Simulation summary

LDA predicts that B1 Cl5 H3 N1 Si1 Sn1 (P21/m) has an electron band mass of 1.85 m0.
rev-vdW-DF2 predicts that chlorine (I-43m) has a harmonic mean of the directional hole effective masses of 2.137 m0.
HSE06 gives Cr1 Ni2 O6 Ta1 (R3) (remark: doubtful) an electron band mass of 1.21 m0.
r2SCAN predicts that CaRhSe3 (Cmcm) has a cell volume per atom of 21.0 Å^3/atom.
r2SCAN predicts that Fe1 Sn5 (I4/mcm) has a formation enthalpy of 0.25 eV atom⁻¹.
WC predicts that NaScRuH6 (F-43m) has an electron band mass of 0.77 m0.
PBEsol predicts that In1 La1 Te3 Zn1 (Cmcm) has a harmonic mean of the directional hole effective masses of 0.362 m0.
MACE-MPA-0 (machine-learned potential) gives Cr1 Rh1 (Pm-3m) (remark: without LO-TO splitting) a maximum zone-center phonon frequency (no LO-TO splitting) of 169 1/cm.
PBEsol+DMFT gives B4 Fe2 V1 (Immm) a highest long-lived on-site d-electron moment in the paramagnetic (PM) phase of 0.804 Bohr magnetons, a maximum equal-time d-shell moment of 1.837 Bohr magnetons and a m*/m_band of 2.278.
LDA gives ordered Cd0.5Hg0.5S0.5Se0.5 (I-4m2) a transverse sound velocity v_t of the polycrystalline aggregate of 1.423 km s⁻¹ and a Debye characteristic temperature from elastic data of 160.9 K.
PBEsol gives Sr4Zr4O11 (Amm2) a formation enthalpy of -3.23 eV atom⁻¹.
SCAN+rVV10 gives YZnPTe (R-3m) (remark: doubtful: it includes the strain energy of another functional's geometry) a formation enthalpy of -0.97 eV atom⁻¹.
PBEsol gives Rh1 Ta1 (Cmmm) a formation enthalpy of -0.44 eV atom⁻¹.
PBEsol gives ordered Hf0.75Zr0.25Cu (P4/mmm) a cell volume per atom of 16.4 Å^3/atom.
SevenNet-0 (machine-learned potential) predicts that Mn3 Mo1 Nb2 (R-3m) (remark: without LO-TO splitting) has a maximum zone-center phonon frequency (no LO-TO splitting) of 293 1/cm.
SevenNet-l3i5 (machine-learned potential) predicts that Au2 Co7 (P-31m) has a formation enthalpy of 0.21 eV atom⁻¹.